Relaxed structures from a DFT study of interstitial O near the interface of SiO2 on Si(110)

They can include metastable forms and reference structures, such as a clean host or a free molecule. Learned potentials proposed many of the starting structures, and made any amorphous part.

A periodic cell (H12O147Si304), relaxed in HSE06:
463
Lattice="10.8886 11.5491 0 -10.8886 11.5491 0 -0.1241 0.8352 31.0585" pbc="T T T"
Si 1.526 4.094 0.548
Si -9.375 11.866 0.645
Si 1.513 11.865 0.644
Si 1.528 15.643 0.551
Si 2.868 6.046 0.693
Si -2.929 6.086 0.655
Si 1.443 7.9 0.681
Si -8.157 9.868 0.738
Si 2.731 9.868 0.734
Si -2.956 13.715 0.655
Si 7.932 13.714 0.655
Si -2.926 17.636 0.656
Si 2.865 17.599 0.695
Si 1.442 19.452 0.694
Si -2.828 9.928 0.821
Si 8.062 9.932 0.821
Si -7.975 13.753 0.795
Si 2.914 13.751 0.794
Si -4.205 8.035 0.879
Si 6.688 8.037 0.878
Si -4.26 11.768 0.853
Si 6.627 11.768 0.857
Si -4.21 15.688 0.872
Si 6.677 15.686 0.871
Si 0.031 4.12 2.445
Si 0.031 15.668 2.446
Si 0.015 0.3 2.511
Si -1.38 2.203 2.454
Si -1.367 6.043 2.461
Si 0.015 11.848 2.511
Si -1.379 13.752 2.454
Si -1.366 17.592 2.463
Si -0.004 7.96 2.556
Si -1.344 9.91 2.627
Si -0.005 19.511 2.565
Si -1.345 21.46 2.629
Si 4.072 6.041 2.711
Si -6.89 9.884 2.72
Si 3.998 9.883 2.718
Si 4.072 17.589 2.712
Si -5.507 7.993 2.794
Si 5.383 7.993 2.793
Si -5.539 11.8 2.784
Si 5.347 11.799 2.786
Si -6.826 13.758 2.81
Si 4.062 13.758 2.81
Si -5.483 15.673 2.802
Si 5.406 15.672 2.803
Si 1.29 4.128 4.48
Si -2.696 6.044 4.466
Si 1.299 7.965 4.536
Si -9.592 11.832 4.518
Si 1.297 11.831 4.518
Si -2.701 13.747 4.462
Si 8.188 13.747 4.463
Si 1.289 15.677 4.482
Si -2.697 17.593 4.467
Si 1.3 19.514 4.54
Si 2.655 6.045 4.565
Si -4.055 7.971 4.61
Si 6.833 7.971 4.61
Si -8.252 9.898 4.597
Si -2.703 9.9 4.562
Si 2.636 9.897 4.596
Si 8.185 9.901 4.563
Si -4.064 11.82 4.588
Si 6.823 11.82 4.589
Si -8.252 13.757 4.628
Si 2.636 13.757 4.629
Si -4.047 15.673 4.612
Si 6.842 15.673 4.612
Si 2.655 17.594 4.566
Si -1.386 2.196 6.425
Si -0.037 4.126 6.428
Si -1.388 6.051 6.431
Si -1.386 13.745 6.425
Si -0.037 15.675 6.429
Si -1.388 17.6 6.432
Si -0.032 0.275 6.461
Si 4.06 6.044 6.463
Si -5.462 7.97 6.497
Si -0.032 7.968 6.474
Si 5.427 7.97 6.497
Si -6.829 9.898 6.479
Si -1.379 9.896 6.494
Si 4.059 9.898 6.478
Si -5.462 11.826 6.484
Si -0.032 11.824 6.46
Si 5.426 11.826 6.484
Si -6.828 13.753 6.497
Si 4.061 13.753 6.497
Si -5.455 15.673 6.495
Si 5.434 15.673 6.495
Si 4.061 17.593 6.463
Si -0.032 19.518 6.477
Si -1.379 21.446 6.494
Si 1.34 4.124 8.352
Si 2.707 6.046 8.386
Si -2.756 6.051 8.358
Si -4.116 7.973 8.422
Si 1.349 7.971 8.387
Si 6.772 7.973 8.422
Si -8.18 9.897 8.407
Si -2.756 9.896 8.4
Si 2.708 9.897 8.407
Si 8.133 9.896 8.4
Si -9.541 11.823 8.378
Si -4.112 11.823 8.404
Si 1.347 11.823 8.377
Si 6.776 11.823 8.404
Si -8.185 13.75 8.407
Si -2.752 13.747 8.353
Si 2.703 13.75 8.407
Si 8.136 13.747 8.353
Si -4.109 15.673 8.412
Si 1.34 15.674 8.353
Si 6.779 15.673 8.412
Si -2.756 17.6 8.358
Si 2.707 17.595 8.386
Si 1.349 19.52 8.389
Si -1.382 2.196 10.27
Si -0.027 4.127 10.272
Si 4.061 6.049 10.311
Si -1.384 6.054 10.272
Si -5.468 7.974 10.349
Si -0.015 7.973 10.311
Si 5.42 7.974 10.349
Si -6.829 9.896 10.339
Si -1.378 9.894 10.305
Si 4.059 9.896 10.339
Si -10.91 11.819 10.297
Si -5.472 11.821 10.322
Si -0.022 11.819 10.297
Si 5.417 11.821 10.322
Si -6.831 13.747 10.326
Si -1.382 13.745 10.27
Si 4.057 13.747 10.326
Si -5.471 15.672 10.327
Si -0.027 15.676 10.273
Si 5.418 15.672 10.327
Si -1.384 17.603 10.272
Si 4.062 17.598 10.312
Si -0.015 19.522 10.312
Si -1.378 21.443 10.306
Si 1.331 4.131 12.198
Si -2.742 6.054 12.196
Si 2.698 6.052 12.223
Si 1.337 7.975 12.249
Si -2.729 9.894 12.229
Si 8.16 9.894 12.229
Si -9.557 11.812 12.228
Si -4.098 11.809 12.227
Si 1.331 11.812 12.229
Si 6.791 11.809 12.227
Si -8.211 13.745 12.226
Si -2.747 13.743 12.19
Si 2.678 13.745 12.227
Si 8.142 13.743 12.19
Si -4.099 15.675 12.232
Si 1.331 15.68 12.198
Si 6.79 15.674 12.232
Si -2.742 17.603 12.196
Si 2.698 17.601 12.223
Si 1.337 19.524 12.249
Si -4.1 7.982 12.271
Si 6.788 7.982 12.27
Si -8.189 9.897 12.265
Si 2.699 9.897 12.265
Si -1.364 2.19 14.085
Si -0.026 4.123 14.116
Si -1.387 6.06 14.11
Si 4.084 6.068 14.125
Si -5.469 11.819 14.138
Si 5.42 11.819 14.138
Si -6.817 13.73 14.113
Si -1.365 13.739 14.086
Si 4.071 13.73 14.113
Si -5.479 15.661 14.139
Si -0.027 15.672 14.116
Si 5.41 15.661 14.138
Si -1.386 17.608 14.11
Si 4.084 17.617 14.125
Si -5.47 7.992 14.202
Si -0.018 7.974 14.182
Si 5.418 7.993 14.201
Si -6.849 9.9 14.213
Si -1.388 9.887 14.163
Si 4.039 9.9 14.214
Si -0.023 11.813 14.154
Si -0.018 19.523 14.182
Si -1.388 21.437 14.163
Si -0.022 23.362 14.154
Si 1.464 4.104 15.94
Si 1.464 15.653 15.941
Si -2.817 6.051 15.97
Si 2.717 6.066 16.021
Si -2.813 9.901 16.041
Si 8.076 9.901 16.041
Si -4.102 11.851 16.043
Si 6.788 11.851 16.043
Si -2.678 13.747 16.012
Si 8.212 13.746 16.012
Si -4.099 15.64 16.036
Si 6.79 15.639 16.034
Si -2.817 17.601 15.97
Si 2.716 17.614 16.021
Si 1.299 7.964 16.148
Si -9.559 11.847 16.089
Si 1.328 11.846 16.09
Si -8.115 13.713 16.051
Si 2.773 13.711 16.051
Si 1.3 19.513 16.147
Si -4.186 7.984 16.187
Si 6.702 7.984 16.184
Si -8.22 9.896 16.161
Si 2.668 9.895 16.162
Si 0.175 4.192 17.837
Si -1.388 5.935 17.786
Si 0.175 15.741 17.838
Si -1.386 17.485 17.786
Si -1.25 2.329 17.908
Si -1.472 9.964 17.942
Si -1.25 13.878 17.908
Si -1.471 21.514 17.942
Si 4.034 5.973 17.958
Si -0.217 7.96 17.991
Si -5.43 11.791 17.985
Si -0.045 11.822 18.021
Si 5.46 11.791 17.985
Si -6.761 13.727 17.99
Si 4.128 13.726 17.989
Si -5.425 15.652 17.989
Si 5.465 15.65 17.986
Si 4.035 17.519 17.956
Si -0.214 19.51 17.991
Si -0.045 23.371 18.019
Si -6.904 9.976 18.148
Si 3.987 9.976 18.148
Si -5.615 7.934 18.154
Si 5.277 7.934 18.153
O -2.297 5.506 19.099
O -2.287 14.307 19.118
O 8.604 14.307 19.119
O -2.298 17.056 19.098
H -7.663 13.737 19.178
H 3.227 13.737 19.178
O 0.995 4.335 19.274
O 3.106 5.908 19.31
O -2.35 10.101 19.336
O 8.544 10.106 19.337
O -4.464 11.697 19.314
O 6.426 11.697 19.314
O 0.994 15.885 19.276
O 3.111 17.447 19.312
O -10.032 11.613 19.38
O 0.859 11.616 19.381
O -4.51 15.671 19.367
O 6.379 15.669 19.365
O -7.762 10.303 19.53
O 3.129 10.304 19.53
O -4.822 7.667 19.592
O 6.08 7.669 19.585
Si -2.927 4.134 19.688
Si -2.927 15.684 19.687
Si 1.898 5.321 20.195
Si -3.458 10.844 20.24
Si 7.434 10.847 20.24
Si 1.903 16.864 20.197
Si 0.279 7.921 20.275
Si -9.128 10.668 20.338
Si 1.761 10.666 20.335
Si 0.289 19.468 20.274
O 1.061 9.267 20.715
O 1.062 20.817 20.724
O 1.04 6.566 20.755
O 1.053 18.115 20.759
H -1.038 7.941 20.933
H -1.028 19.483 20.934
Si -4.785 8.183 21.117
Si 6.119 8.181 21.111
O -4.223 9.697 21.081
O 6.673 9.697 21.082
O -2.597 4.129 21.242
O -2.59 15.679 21.241
O -2.809 11.884 21.291
O 8.079 11.89 21.291
O 2.469 4.507 21.454
O 2.473 16.041 21.452
O -8.96 11.463 21.724
O 1.929 11.453 21.727
O -6.259 8.23 21.796
O 4.645 8.218 21.792
O -3.913 7.209 22.091
O -3.893 18.756 22.082
O -5.967 15.518 22.338
O 4.924 15.495 22.342
O -7.828 13.648 22.357
O 3.054 13.635 22.378
Si -7.559 15.232 22.513
Si 3.329 15.219 22.517
Si -2.177 4.597 22.707
Si -2.175 16.144 22.707
O -1.716 6.154 22.789
Si -3.214 12.377 22.776
Si 7.692 12.37 22.785
O 6.599 13.548 22.788
O -4.3 13.561 22.755
O -1.704 17.699 22.793
Si -8.833 12.524 22.932
Si 2.033 12.516 22.934
O -0.952 3.707 23.237
O -0.955 15.253 23.243
Si -2.789 7.269 23.277
Si -2.781 18.812 23.277
O 0.684 1.682 23.421
Si -6.447 8.341 23.4
Si 4.47 8.332 23.396
O -2.485 8.865 23.438
O 0.656 13.222 23.399
Si -4.826 14.958 23.354
Si 6.066 14.952 23.366
O -2.455 20.403 23.444
O -3.91 11.158 23.543
O -3.548 4.379 23.562
O 7.013 11.144 23.553
O -1.902 12.819 23.576
O 9.017 12.812 23.567
O -3.549 15.931 23.558
O -7.681 9.291 23.766
O 3.26 9.317 23.758
Si -0.699 2.285 23.966
O 2.928 4.046 24.048
O 4.104 6.873 24.004
O 5.85 8.893 24.041
Si -0.715 13.826 23.97
O 2.925 15.595 24.048
O 4.1 18.421 24.004
O -5.072 8.915 24.052
Si -3.671 9.715 24.178
Si 7.247 9.701 24.192
O -8.221 11.779 24.236
O 2.603 11.772 24.26
O 0.87 9.732 24.557
H 0.387 20.745 24.642
O 0.795 21.61 24.642
O -3.052 6.848 24.839
Si 2.424 10.249 24.766
Si -8.498 10.272 24.76
O -5.554 14.805 24.801
O 5.332 14.817 24.813
O -3.044 18.39 24.839
Si -6.993 15.338 25.329
Si 3.889 15.342 25.334
O -0.006 10.532 25.364
Si 3.598 6.684 25.535
H -0.715 9.895 25.517
Si 3.598 18.242 25.536
O -0.783 2.536 25.572
O 1.998 6.908 25.647
O -0.784 14.081 25.575
O 1.996 18.498 25.649
O 7.622 9.932 25.744
O -3.253 9.955 25.725
O -0.599 18.701 25.943
O -0.62 7.158 25.957
O -1.836 4.878 26.135
O 4.024 5.222 26.077
Si -2.09 6.471 26.09
O -1.822 16.43 26.14
O 3.998 16.776 26.083
Si -2.078 18.023 26.089
O -7.992 10.037 26.286
O 2.898 10.053 26.3
H -4.207 12.265 26.281
H 6.674 12.251 26.273
O -7.626 14.229 26.3
O 3.259 14.23 26.303
O -6.531 7.832 26.377
O 4.344 7.836 26.374
Si 0.804 7.043 26.72
Si 0.809 18.585 26.739
Si -1.425 3.441 26.75
Si -4.092 10.892 26.77
Si 6.793 10.883 26.776
Si -1.422 14.989 26.753
O -5.539 10.243 26.948
O 5.344 10.24 26.97
Si -6.797 9.271 27.063
Si 4.086 9.268 27.075
O -2.785 7.033 27.434
O 8.141 14.349 27.442
O -2.748 14.353 27.442
O -2.763 18.584 27.437
O -9.499 12.856 27.607
O 1.389 12.857 27.609
O 0.87 5.789 27.713
O 1.036 8.321 27.67
Si -8.229 13.839 27.734
Si 2.662 13.832 27.737
O 0.888 17.319 27.708
O 1.022 19.86 27.692
O -0.395 3.597 27.989
O -0.392 15.139 27.993
O -3.373 10.867 28.213
O 7.511 10.878 28.22
O -1.003 12.024 28.39
O 9.889 12.025 28.385
O 2.187 3.645 28.485
O -1.173 9.427 28.509
O 2.193 15.185 28.498
O -1.183 20.977 28.529
Si 0.804 4.472 28.613
O -7.009 8.908 28.628
O 3.871 8.896 28.637
O 3.763 13.048 28.628
O -7.13 13.056 28.629
Si 0.809 16.009 28.619
O -3.503 4.953 28.741
O -3.501 16.507 28.737
Si -3.483 6.549 28.8
Si -10.324 12.118 28.779
Si 0.564 12.117 28.778
Si -3.425 14.912 28.804
Si 7.464 14.907 28.805
Si -3.473 18.103 28.799
O -4.993 7.128 28.885
Si 0.391 9.181 28.856
O 1.139 10.613 28.945
Si -1.938 10.8 28.901
Si 8.947 10.807 28.902
O -4.946 14.401 28.891
O 5.943 14.395 28.892
O -4.983 18.684 28.879
Si 0.379 20.731 28.871
O 1.135 22.16 28.942
Si -6.133 7.995 29.643
Si 4.761 7.989 29.646
Si -6.079 13.618 29.716
Si 4.81 13.612 29.716
O -2.609 6.992 30.104
O -2.578 14.475 30.125
O 8.311 14.471 30.126
O -2.603 18.54 30.106
O 0.573 4.845 30.169
O -10.191 12.869 30.207
O 0.695 12.869 30.206
O 0.574 16.395 30.171
O 0.508 8.502 30.314
O 0.501 20.057 30.33
O 3.759 6.999 30.445
O 3.745 18.561 30.44
O -2.059 10.862 30.501
O 8.829 10.883 30.504
O 5.524 12.448 30.577
O -5.365 12.452 30.574
O -5.374 8.985 30.665
O 5.516 8.983 30.665
H -7.338 10.706 30.657
H 3.552 10.709 30.655
O -6.889 14.586 30.724
O 4 14.581 30.724
H -5.296 16.577 30.802
H 5.588 16.576 30.804

A periodic cell (H12O147Si304, charge -1, net moment 1 μB), relaxed in HSE06:
463
Lattice="10.8886 11.5491 0 -10.8886 11.5491 0 -0.1241 0.8352 31.0585" pbc="T T T"
Si 1.525 4.086 0.553
Si -9.372 11.868 0.641
Si 1.507 11.86 0.637
Si 1.526 15.64 0.551
Si 2.87 6.043 0.679
Si -2.93 6.087 0.651
Si 1.443 7.897 0.665
Si -8.159 9.868 0.735
Si 2.73 9.865 0.724
Si -2.955 13.713 0.654
Si 7.934 13.712 0.659
Si -2.922 17.635 0.655
Si 2.861 17.596 0.694
Si 1.438 19.452 0.689
Si -2.833 9.929 0.814
Si 8.062 9.932 0.818
Si 2.909 13.746 0.797
Si -7.969 13.753 0.797
Si -4.209 8.034 0.873
Si 6.689 8.034 0.875
Si -4.264 11.768 0.853
Si 6.627 11.767 0.863
Si -4.206 15.686 0.87
Si 6.679 15.685 0.87
Si 0.03 15.666 2.448
Si 0.017 0.299 2.51
Si -1.378 2.203 2.457
Si 0.032 4.12 2.45
Si -1.366 6.043 2.458
Si 0 7.959 2.548
Si 0.015 11.844 2.51
Si -1.38 13.748 2.455
Si -1.366 17.59 2.465
Si -1.346 9.906 2.622
Si -0.005 19.509 2.565
Si -1.344 21.459 2.626
Si 4.069 6.039 2.705
Si -6.891 9.883 2.718
Si 3.995 9.879 2.711
Si 4.07 17.588 2.711
Si -5.509 7.992 2.791
Si 5.383 7.991 2.791
Si -5.539 11.798 2.786
Si 5.343 11.797 2.788
Si -6.822 13.757 2.812
Si 4.058 13.757 2.812
Si -5.482 15.674 2.8
Si 5.404 15.671 2.8
Si 1.29 4.129 4.484
Si -2.696 6.043 4.463
Si 1.298 7.964 4.532
Si -9.591 11.831 4.518
Si 1.296 11.828 4.516
Si -2.702 13.746 4.462
Si 8.187 13.745 4.462
Si 1.288 15.675 4.483
Si -2.697 17.593 4.468
Si 1.3 19.513 4.54
Si 2.656 6.045 4.563
Si -4.057 7.97 4.607
Si 6.831 7.97 4.609
Si -8.252 9.897 4.597
Si -2.702 9.897 4.559
Si 2.637 9.895 4.592
Si 8.184 9.899 4.561
Si -4.063 11.818 4.588
Si 6.822 11.819 4.589
Si -8.251 13.757 4.628
Si 2.635 13.755 4.631
Si -4.048 15.673 4.611
Si 6.841 15.672 4.61
Si 2.654 17.592 4.566
Si -1.387 2.196 6.425
Si -0.038 4.126 6.43
Si -1.389 6.05 6.43
Si -1.387 13.744 6.424
Si -0.039 15.675 6.43
Si -1.389 17.599 6.433
Si -0.033 0.274 6.46
Si 4.06 6.044 6.462
Si -5.462 7.969 6.495
Si -0.031 7.967 6.471
Si 5.427 7.97 6.498
Si -6.829 9.898 6.478
Si -1.379 9.895 6.491
Si 4.058 9.897 6.475
Si -5.462 11.825 6.483
Si -0.033 11.822 6.458
Si 5.426 11.825 6.484
Si -6.828 13.752 6.497
Si 4.06 13.752 6.498
Si -5.455 15.673 6.495
Si 5.434 15.672 6.494
Si 4.06 17.592 6.463
Si -0.032 19.517 6.477
Si -1.38 21.445 6.493
Si 1.34 4.125 8.354
Si 2.707 6.046 8.385
Si -2.756 6.051 8.357
Si -4.117 7.972 8.421
Si 1.348 7.971 8.385
Si 6.772 7.973 8.424
Si -8.18 9.897 8.407
Si -2.756 9.895 8.398
Si 2.708 9.896 8.405
Si 8.133 9.896 8.4
Si -9.542 11.822 8.377
Si -4.113 11.822 8.404
Si 1.347 11.822 8.375
Si 6.775 11.822 8.404
Si -8.186 13.75 8.407
Si -2.753 13.747 8.353
Si 2.702 13.749 8.407
Si 8.136 13.747 8.353
Si -4.11 15.673 8.412
Si 1.339 15.673 8.354
Si 6.779 15.672 8.411
Si -2.756 17.6 8.359
Si 2.706 17.595 8.385
Si 1.349 19.52 8.388
Si -1.383 2.197 10.269
Si -0.027 4.127 10.273
Si -1.385 6.054 10.271
Si 4.061 6.051 10.311
Si -5.469 7.973 10.348
Si -0.015 7.973 10.309
Si -6.829 9.896 10.339
Si -1.379 9.894 10.303
Si 4.059 9.896 10.338
Si -10.91 11.819 10.297
Si -5.472 11.821 10.323
Si -0.023 11.819 10.293
Si 5.417 11.821 10.322
Si -6.832 13.747 10.326
Si -1.384 13.745 10.269
Si 4.057 13.747 10.326
Si -5.472 15.673 10.327
Si -0.028 15.676 10.273
Si 5.418 15.672 10.326
Si -1.385 17.604 10.273
Si 4.061 17.598 10.311
Si -0.015 19.522 10.312
Si -1.378 21.443 10.306
Si 5.421 7.975 10.352
Si 1.332 4.133 12.198
Si -2.742 6.054 12.195
Si 2.699 6.054 12.223
Si 1.336 7.976 12.248
Si -2.73 9.894 12.227
Si 8.16 9.895 12.231
Si -9.558 11.812 12.229
Si -4.098 11.81 12.228
Si 1.33 11.812 12.223
Si 6.79 11.809 12.226
Si -8.211 13.746 12.227
Si -2.748 13.745 12.19
Si 2.677 13.745 12.226
Si 8.142 13.743 12.19
Si -4.1 15.676 12.232
Si 1.329 15.68 12.199
Si 6.79 15.675 12.231
Si -2.742 17.605 12.197
Si 2.697 17.6 12.223
Si 1.337 19.524 12.249
Si -4.101 7.982 12.27
Si 6.787 7.984 12.276
Si -8.189 9.898 12.265
Si 2.699 9.897 12.263
Si -1.362 2.192 14.084
Si -0.025 4.125 14.117
Si -1.387 6.061 14.11
Si 4.083 6.071 14.126
Si -5.469 11.821 14.139
Si -0.025 11.814 14.145
Si 5.418 11.819 14.135
Si -6.817 13.732 14.113
Si -1.367 13.741 14.085
Si 4.07 13.73 14.113
Si -5.479 15.664 14.14
Si -0.028 15.673 14.118
Si 5.409 15.66 14.138
Si -1.388 17.61 14.112
Si 4.082 17.616 14.124
Si -5.472 7.992 14.201
Si -0.018 7.975 14.183
Si 5.42 7.994 14.211
Si -6.849 9.901 14.214
Si -1.39 9.887 14.16
Si 4.038 9.9 14.213
Si -0.017 19.524 14.183
Si -1.388 21.436 14.165
Si -0.022 23.362 14.155
Si 1.466 4.107 15.942
Si 1.463 15.654 15.943
Si -2.818 6.051 15.969
Si 2.717 6.07 16.022
Si -2.816 9.9 16.037
Si 8.075 9.9 16.044
Si -4.102 11.852 16.044
Si 6.79 11.852 16.036
Si -2.68 13.75 16.013
Si 8.213 13.748 16.008
Si -4.101 15.643 16.037
Si 6.789 15.639 16.034
Si -2.818 17.604 15.972
Si 2.717 17.614 16.02
Si -9.556 11.849 16.088
Si 1.323 11.848 16.077
Si -8.112 13.715 16.052
Si 2.772 13.712 16.05
Si 1.3 19.515 16.148
Si -4.189 7.983 16.186
Si 1.295 7.966 16.152
Si 6.699 7.985 16.204
Si -8.218 9.897 16.164
Si 2.665 9.899 16.159
Si 0.174 4.193 17.838
Si -1.389 5.936 17.785
Si 0.178 15.741 17.843
Si -1.385 17.484 17.786
Si -1.25 2.33 17.905
Si -1.476 9.958 17.936
Si -1.253 13.88 17.909
Si -1.468 21.516 17.943
Si 4.032 5.978 17.962
Si -0.217 7.957 18
Si -5.425 11.794 17.991
Si -0.054 11.819 18.004
Si 5.468 11.794 17.977
Si -6.758 13.73 17.991
Si 4.128 13.725 17.988
Si 5.464 15.65 17.988
Si -5.425 15.657 17.992
Si 4.035 17.521 17.957
Si -0.214 19.51 17.991
Si -0.043 23.372 18.017
Si 3.988 9.986 18.142
Si -5.614 7.934 18.158
Si 5.266 7.943 18.181
Si -6.901 9.978 18.153
O -2.303 5.505 19.093
O -2.289 14.314 19.116
O 8.601 14.308 19.111
O -2.301 17.06 19.093
H -7.664 13.738 19.176
H 3.228 13.733 19.176
O 0.991 4.332 19.273
O 3.095 5.904 19.304
O -2.358 10.094 19.324
O 8.554 10.116 19.338
O 0.864 11.608 19.34
O -4.456 11.704 19.316
O 6.443 11.706 19.296
O 0.999 15.883 19.277
O 3.106 17.453 19.306
O -10.03 11.613 19.377
O -4.509 15.674 19.366
O 6.379 15.667 19.364
O -7.763 10.305 19.531
O 3.141 10.33 19.515
O -4.821 7.664 19.591
O 6.023 7.689 19.629
Si -2.927 4.133 19.689
Si -2.927 15.69 19.694
Si 1.893 5.318 20.199
Si -3.452 10.843 20.242
Si 7.44 10.859 20.241
Si 1.908 16.861 20.203
Si 0.287 7.928 20.291
Si -9.131 10.668 20.34
Si 1.769 10.683 20.325
Si 0.286 19.463 20.276
O 1.085 9.271 20.677
O 1.061 20.814 20.717
O 1.032 6.56 20.753
O 1.053 18.113 20.757
H -1.03 7.962 20.946
H -1.033 19.478 20.929
Si -4.784 8.182 21.119
O -4.229 9.698 21.073
O 6.679 9.718 21.078
O -2.586 4.126 21.239
Si 6.086 8.215 21.16
O -2.588 15.688 21.243
O -2.788 11.873 21.288
O 8.084 11.909 21.283
O 2.47 4.496 21.446
O 2.49 16.048 21.452
O -8.97 11.458 21.727
O 1.914 11.503 21.678
O -6.264 8.229 21.788
O 4.636 8.295 21.863
O -3.914 7.209 22.091
O -3.879 18.781 22.073
O -7.83 13.639 22.345
O -5.964 15.498 22.322
O 4.936 15.503 22.345
O 3.083 13.633 22.365
Si -7.556 15.223 22.508
Si 3.341 15.208 22.517
Si -2.172 4.598 22.708
O -4.265 13.562 22.733
Si -2.183 16.152 22.718
O -1.717 6.156 22.78
Si -3.182 12.374 22.778
Si 7.696 12.365 22.787
O 6.601 13.542 22.795
O -1.713 17.705 22.796
Si -8.833 12.523 22.934
Si 2.054 12.511 22.939
O -0.942 3.712 23.237
Si -2.785 7.273 23.278
O 0.68 13.289 23.335
Si -4.821 14.944 23.341
O -0.975 15.259 23.26
Si -2.785 18.827 23.286
O 0.689 1.685 23.427
Si -6.452 8.346 23.392
O -2.499 8.868 23.434
Si 6.07 14.947 23.37
Si 4.461 8.431 23.488
O 7.042 11.128 23.549
O -3.896 11.165 23.543
O -2.397 20.403 23.47
O -3.539 4.372 23.56
O -1.872 12.808 23.579
O 9.024 12.816 23.558
O -3.566 15.94 23.554
O -7.698 9.286 23.753
Si -0.697 2.288 23.966
O 2.934 4.032 24.041
O 4.084 6.924 24.014
O -5.085 8.934 24.039
O 3.427 9.49 23.975
Si -0.684 13.825 23.964
O 2.937 15.599 24.047
O 4.101 18.427 24.001
O 5.953 8.819 24.058
O 1.117 9.187 24.123
Si -3.673 9.719 24.182
Si 7.289 9.696 24.214
O -8.219 11.775 24.235
O 2.6 11.759 24.223
H 0.364 20.761 24.617
O 0.786 21.619 24.639
O -3.055 6.84 24.835
Si -8.506 10.266 24.754
O -5.557 14.757 24.779
O 5.343 14.823 24.819
O -3.035 18.384 24.847
Si 2.122 10.282 24.861
Si -6.977 15.333 25.318
Si 3.896 15.344 25.334
Si 3.614 6.685 25.542
O 0.647 10.945 25.494
Si 3.609 18.247 25.536
O -0.788 2.533 25.573
H -0.03 10.277 25.605
O -0.764 14.087 25.572
O 2.009 6.805 25.706
O -3.294 9.947 25.736
O 2.009 18.51 25.66
O 7.657 9.967 25.763
O -0.588 18.696 25.944
O 4.085 5.211 26.047
O -0.617 7.118 25.954
O -1.865 4.863 26.141
Si -2.091 6.463 26.086
O -1.815 16.427 26.146
O 4.01 16.782 26.081
Si -2.07 18.019 26.09
O -8 10.024 26.28
H -4.222 12.271 26.283
H 6.629 12.251 26.284
O -7.626 14.238 26.3
O 3.269 14.247 26.317
O -6.513 7.84 26.371
O 4.349 7.8 26.429
O 2.824 10.005 26.364
Si 0.799 7.026 26.728
Si -1.405 14.985 26.747
Si 0.815 18.59 26.743
Si -1.436 3.432 26.751
Si -4.108 10.9 26.776
Si 6.764 10.881 26.779
O 5.338 10.206 26.966
O -5.563 10.269 26.98
Si -6.801 9.272 27.063
Si 4.042 9.265 27.057
O -2.794 7.028 27.429
O 8.134 14.336 27.449
O -2.732 14.352 27.444
O -2.743 18.58 27.446
O -9.497 12.859 27.61
O 1.387 12.891 27.639
O 1.011 8.315 27.667
Si 2.669 13.843 27.745
Si -8.232 13.852 27.731
O 0.903 17.332 27.721
O 1.014 19.869 27.695
O 0.809 5.806 27.777
O -0.405 3.578 27.992
O -0.381 15.149 27.995
O -3.383 10.879 28.218
O 7.492 10.9 28.228
O -1.011 12.034 28.394
O 9.884 12.033 28.385
O 2.175 3.655 28.485
O -1.184 9.432 28.515
O 2.21 15.201 28.514
O -1.195 20.988 28.53
Si 0.781 4.465 28.627
O -7.021 8.889 28.626
O 3.874 8.9 28.647
O -7.132 13.072 28.631
O 3.767 13.055 28.638
Si 0.82 16.014 28.621
O -3.487 4.949 28.757
Si -3.48 6.546 28.797
Si 0.383 9.183 28.846
Si -10.329 12.125 28.777
Si 0.559 12.119 28.772
Si -3.41 14.91 28.802
Si 7.469 14.902 28.811
O -3.488 16.504 28.751
Si -3.46 18.102 28.803
O -4.995 7.115 28.89
Si -1.943 10.807 28.894
Si 8.932 10.82 28.895
O -4.933 14.398 28.896
O 5.945 14.405 28.912
O -4.965 18.681 28.9
Si 0.366 20.739 28.871
O 1.127 22.166 28.947
O 1.125 10.616 28.966
Si -6.137 7.984 29.64
Si 4.763 7.994 29.635
Si -6.077 13.626 29.714
Si 4.812 13.613 29.724
O -2.61 6.997 30.103
O -2.57 14.47 30.13
O 8.316 14.462 30.134
O -2.585 18.535 30.113
O 0.55 4.8 30.196
O -10.193 12.874 30.209
O 0.677 12.866 30.215
O 0.572 16.397 30.176
O 0.5 8.499 30.31
O 0.49 20.064 30.332
O 3.773 6.991 30.448
O 3.745 18.551 30.444
O -2.068 10.869 30.5
O 8.827 10.894 30.502
H 3.556 10.711 30.65
O 5.526 12.448 30.585
O -5.374 12.455 30.579
O -5.381 8.978 30.662
O 5.513 8.981 30.674
H -7.338 10.702 30.656
O -6.882 14.596 30.727
O 4.007 14.579 30.742
H -5.295 16.576 30.804
H 5.588 16.572 30.805
